DFT results

crystal; space group; method; result
Br8In3MnRb3; R-3m, no. 166; r²SCAN+U+rVV10; "⟨q_Bader⟩(Rb) 0.84 e; ⟨q_Bader⟩(Mn) 1.37 e; ⟨q_Bader⟩(In) 0.73 e; ⟨q_Bader⟩(Br) -0.76 e"
P3S2SnY6; C2/m, no. 12; DFT-r2SCAN; "wavelength at the reflectance minimum 580 nm; dip reflectivity R_dip 27 %"
Rh4Pt5Cu; P4/mmm; DFT-r2SCAN; E_f 0.0 eV/atom
HgZnTe2; Pmn21; r²SCAN+rVV10; ΔE(VB1–VB2) 0.13 eV